Simulation summary

r²SCAN on HSE06 geometries predicts that the (Ca_Al–Mg_Al) defect complex in wurtzite aluminum nitride (P6₃mc) (charge 0, spin 1, about Cs symmetry, nucleus: Al with 4 N at 1.83 to 1.92 Å, 1.92 Å from the atom with the most spin, mean of 2 alike) (remark: the ground state is unsure; the isotropic part lacks core polarization) has an isotropic component of the aluminum-27 hyperfine interaction of -12.6 MHz and an axial part b of the aluminum-27 hyperfine interaction (A∥ = A_iso + 2b) of 0.28 MHz.